Formula & Space group & Theory & Remark & Conduction-band effective mass [mₑ] \\
\hline
CsVF3 & Pm-3m & PBEsol & doubtful & 1.62 \\
GaRb$_{2}$CsF$_{6}$ & P$\bar{1}$ & WC & - & 0.49 \\
InGa6P7 & I-4m2 & BEEF-vdW & - & 0.09 \\
ordered Sr$_{0.5}$Ca$_{0.5}$O$_{2}$ & C2 & PBEsol+D3(BJ) & - & 1.13 \\
ordered Sc$_{0.5}$Al$_{0.5}$BN$_{2}$ & Pm & r2SCAN & - & 1.95 \\
AlGaScN$_{3}$ & Imm2 & LAK & - & 0.54 \\
ordered Mg$_{0.5}$Cd$_{0.25}$Zn$_{0.25}$Se$_{0.75}$S$_{0.25}$ & Cm & r2SCAN & - & 0.18 \\
BaSrCa2Ge2 & Pmn21 & PBEsol & doubtful: the gap is so narrow that the bands may be inverted & 0.18 \\